DFT results

1. ScOs₃B₄ [No. 63], r2SCAN-optimized geometry with lattice parameters a < c < b: r²SCAN + SOC Sharvin conductance per unit area through the (001) plane 0.351 ×10¹⁵ S/m², Sharvin conductance per unit area through the (100) plane 0.321 ×10¹⁵ S/m², Sharvin conductance per unit area through the (010) plane 0.0677 ×10¹⁵ S/m², Sharvin conductance per unit area through the (110) plane 0.312 ×10¹⁵ S/m², Sharvin conductance per unit area through the (101) plane 0.327 ×10¹⁵ S/m², Sharvin conductance per unit area through the (011) plane 0.276 ×10¹⁵ S/m²
2. KBi2 [Fd-3m], r2SCAN structure: hybrid DFT (HSE06) (remark: without dispersion, so weakly bound layers or chains may lie too far apart) Sharvin conductance per unit area through the (001) plane 0.514 ×10¹⁵ S/m², Sharvin conductance per unit area through the (110) plane 0.521 ×10¹⁵ S/m², Sharvin conductance per unit area through the (111) plane 0.467 ×10¹⁵ S/m²
3. bcc Nb, structure optimized with r2SCAN: LAK Sharvin conductance per unit area through the (001) plane 1.91 ×10¹⁵ S/m², Sharvin conductance per unit area through the (110) plane 1.84 ×10¹⁵ S/m², Sharvin conductance per unit area through the (111) plane 1.85 ×10¹⁵ S/m²
4. Ta₂N [No. 164]: r²SCAN + SOC (remark: not checked against measurements) Sharvin conductance per unit area through the (0001) plane 0.856 ×10¹⁵ S/m², Sharvin conductance per unit area through the (101̄0) plane 0.651 ×10¹⁵ S/m², Sharvin conductance per unit area through the (112̄0) plane 0.654 ×10¹⁵ S/m², Sharvin conductance per unit area through the (101̄1) plane 0.699 ×10¹⁵ S/m², orientation-averaged ballistic conductance per unit area 0.716 ×10¹⁵ S/m²